DFT results

Crystal & Space group & Method & Mean electron effective mass [m_e] \\
\hline
Mo2AcSrO8 & I-4m2 & r²SCAN+U & 6.40 \\